Simulation summary

## glassy InGaZnO4, Ga atom (bonded to 4 O; 3.50 Å from the defect) at interstitial H (charge -1; as H on metal; nearest metals Zn at 1.6 Å, Zn at 1.8 Å, Ga at 2.6 Å, Zn at 2.7 Å and In at 3.2 Å)
LAK on r2SCAN geometries results
remark: such values missed their lab check; a learned potential made the glass; usually not the lowest form at this charge; the sign means little, as η is near 1
quadrupole coupling C_Q of ⁷¹Ga: -17.2 MHz

## glassy Ga2O3, Ga atom (bonded to 4 O; 2.33 Å from the defect) at an O vacancy (charge +2; the missing O was bonded to 3 Ga; nearest metals Ga at 1.9 Å, Ga at 2.1 Å, Ga at 2.3 Å, Ga at 3.0 Å and Ga at 3.1 Å)
LAK on r2SCAN geometries results
remark: such values missed their lab check; a learned potential made the glass; includes a lasting rearrangement of the glass
quadrupole coupling C_Q of ⁷¹Ga: 29.6 MHz